DFT results

Task: estimate the LDA result for an NbOI2-type monolayer of HfOCl2 (in a form with no polar shift, on the polar form's lattice) (remark: not checked against measurements; it has no polar well).
Answer: energy relative to the polar phase 0.0 meV per 8-atom cell

Q: What does rev-vdW-DF2 give for the dissociation of adsorbed (CH3)3CNH2 into adsorbed (CH3)3CNH and H on I-precovered Mo(110) (5.3 I atoms per nm²) (1.12 nm² cell) (remark: this method missed its lab check on clean surfaces' barriers; the layer rearranges into a higher form than its reference, and a lower one may exist)?
A: The activation energy from the adsorbed reactant is 0.97 eV and the transition-state energy relative to that on the clean surface, both referenced to the gas phase is 0.92 eV.

Q: What does HSE06 on r²SCAN geometries give for an In atom (bonded to 6 O; 3.48 Å from the defect) at an O vacancy holding one H (charge +1; as H on metal; the missing O was bonded to 1 In, 1 Ga and 1 Zn; nearest metals Ga at 1.7 Å, Zn at 1.8 Å, In at 2.3 Å, Zn at 3.4 Å and In at 3.5 Å) in a-In–Ga–Zn–O with cation ratio In:Ga:Zn = 5:1:3 (remark: such values missed their lab check, which had only other elements; a learned potential made the glass)?
A: The ¹¹⁵In quadrupolar coupling constant C_Q is 118 MHz.

Q: What does r²SCAN+rVV10 give for a free-standing (001) film of 6 cation layers cut from monoclinic (P21/c) Hf0.5Zr0.5O2 (Hf and Zr in alternate planes, 2×1 cell, bare, doped with 1 Ta for Hf and 1 N for O per 53 Å² cell, dopants in the middle layers) (remark: not checked against measurements; the k-mesh can miss a band edge)?
A: The ionization energy of the face with the higher pre-doping vacuum level is 8.02 eV, the surface ionization energy, face with the lower undoped-film vacuum level is 7.33 eV, the electron affinity of the surface that had the higher vacuum level before doping is 3.99 eV, the electron affinity at the face with the lower vacuum level before doping is 3.30 eV and the calculated band gap (counting any surface states) is 4.03 eV.

Q: What does HISS give for a substitutional technetium impurity at the zirconium site in monoclinic zirconia (space group P21/c) (net spin 0 μB at charge +3 and 1 μB at charge +2)?
A: The mass-weighted displacement ΔQ between charge states +3 and +2 is 2.05 amu^½ Å and the maximum atomic displacement between charge states +3 and +2 is 0.18 Å.

Q: What does HSE06-D3(BJ) on r²SCAN+rVV10 geometries give for one O atom on free-standing graphene with a single C vacancy whose 3 rim atoms are replaced by N (where it lands)?
A: The magnetic moment from the integrated net spin density is 1 μB.

Q: What does DD-RSH-CAM give for platinum at an interstitial site in zircon-type hafnium silicate (remark: a lower state may be missing; spin-orbit coupling matters here, and is left out; less sure for a partly filled d or f shell; a charge may not be stable; this method missed its lab check)?
A: The (3+/4+) CTL above the VBM is 2.31 eV, the (3+/4+) CTL below the CBM is 6.58 eV, the (2+/3+) CTL above the VBM is 2.54 eV and the (2+/3+) CTL below the CBM is 6.36 eV.

Task: estimate the TASK result for O interstitial near the HfO2–Ge(001) interface (5.9 Å into the amorphous HfO2 from interface 1, the upper (001) face of Ge against HfO2, bonded to 3 Hf + 1 O at charge 0, bonded to 3 Hf at charge -2) (remark: one site in one model; one charge is only metastable; includes a wider rearrangement of the stack; the defect moves or rebonds away from this site; its depth differs with its charge; the same calculation in HSE06 missed its lab check).
Answer: Fermi energy relative to the Ge VBM at which charge states 0 and -2 are equally stable -0.57 eV and Fermi energy relative to the Ge VBM at which charge states -1 and -2 are equally stable -1.31 eV

Task: estimate the optB88-vdW//rev-vdW-DF2 result for Co(tmeda)Cl2 adsorbed on Si-terminated CoSi2(111) precovered with 6.1 Co per nm² (1.49 nm² cell, tmeda: tetramethylethylenediamine) (remark: the same calculation in rev-vdW-DF2 missed its lab check on clean surfaces; an adsorbed state may be short-lived).
Answer: adsorption energy E_ads (negative = bound) -2.63 eV

Q: What does TASK on r²SCAN geometries give for InGaZnO4 (R3m) with Mn on 11.1% of the In sites (1.4×10²¹ cm⁻³) (crystal with Ga and Zn in separate layers, periodic array of neutral dopants, at the undoped r2SCAN lattice, no spin-orbit coupling) (remark: not checked against measurements)?
A: The calculated band gap of the pristine host is 2.671 eV.

Q: What does r²SCAN give for a Zn atom (with a share of the trapped electrons; neighbours O at 1.97, 2.06 and 2.17 Å; nearest metal Zn at 2.51 Å; 3.75 Å from the defect) at interstitial H (charge -1; as a hydroxyl; nearest metals Zn at 2.3 Å, Zn at 2.3 Å, Zn at 2.6 Å, Zn at 2.7 Å and In at 2.8 Å) in amorphous In-Ga-Zn oxide (In:Ga:Zn = 1:3:6) (remark: such values missed their lab check; a learned potential made the glass; metals trap two of the electrons, and in HSE06 such forms are almost never as stable as charge +1; the sign means little, as η is near 1)?
A: The ⁶⁷Zn C_Q is 26.6 MHz and the ηQ is 0.89.

Task: estimate the B2GP-PLYP-D3(BJ)//ωB97X-D3(BJ) result for the gas-phase ion-pair formation e⁻ + PtMe2(PMe3) → PtMe(PMe3)⁺ + CH3⁻ + e⁻ (remark: not checked against measurements).
Answer: thermodynamic energy threshold E_thr at 0 K 8.37 eV

Q: What does r²SCAN+rVV10//PBE0-D3(BJ) give for the gas-phase reaction CH2CCHNH2 → CHCCHNH + H2 (remark: not checked against measurements)?
A: The molar reaction enthalpy at 298 K is 137.1 kJ mol⁻¹.

Q: What does PBEsol + Kubo-Greenwood give for random substitution of scandium by aluminum in Sc2Al (space group P63/mmc) (5.9 per 100 lattice sites, or 9% of the Sc sites, atoms at rest, averaged over directions)?
A: The ρ0 is 131 uOhm cm and the residual resistivity per unit defect concentration is 22 μΩ cm per % of sites.

Q: What does r²SCAN+rVV10 give for a Cl atom (no bond to the surface; accepting an H bond from O) of reacted Cl2 (split into Cl (on Ge) and Cl (with no bond to the surface)) on Ge(100)-(2×1), with one OH and one H on each dimer, and every OH on the same side of the row (coverage 0.78 per nm²) (remark: other products may be lower)?
A: The H···A distance as acceptor A in O–H···A is 2.39 Å and the z coordinate relative to the highest non-hydrogen atom of the slab without adsorbate is 0.5 Å.

Q: What does r²SCAN give for interstitial S in Ti2N (space group P42/mnm) (most stable site, S takes a site of N and pushes that atom out, S next to 6 Ti, host N displaced off the lattice sites)?
A: The q_Bader(S) is -1.98 e and the QTAIM atomic basin volume of S is 19.2 Å³.